Crystal	Space group	Theory	Result
langasite Ba3Fe3NbO14Si2	-	r2SCAN+U	square root of the per-axis mean-square displacement (MSD) of Ba at 0 K 0.038 Å; square root of the per-axis mean-square displacement (MSD) of Fe at 0 K 0.041 Å; square root of the per-axis mean-square displacement (MSD) of Nb at 0 K 0.036 Å; square root of the per-axis mean-square displacement (MSD) of Si at 0 K 0.043 Å; square root of the per-axis mean-square displacement (MSD) of O at 0 K 0.062 Å
AsF3O	No. 1	r2SCAN+rVV10 and r2SCAN	strongest IR peak position 841 cm-1; band strength A of the most intense IR absorption 341 km/mol; sum of IR intensities 1419 km/mol; highest polar LO phonon frequency 942 cm-1